When MnS2 in Pa-3 (uniaxially strained by -1.5% along [111]) is calculated with MACE-MPA-0 (machine-learned potential), the energy difference ΔE with respect to the unstrained lattice is 1.776 meV/atom and the uniaxial stress σ (positive in tension) is -2.768 GPa. When Mg2Cd4ZnS7 in R-3m (+2% biaxial strain in the (0001) plane, other dimensions held) is calculated with PBE, the energy difference ΔE with respect to the unstrained lattice is 7.998 meV/atom and the average in-plane normal stress (+ tensile, − compressive) is 3.170 GPa.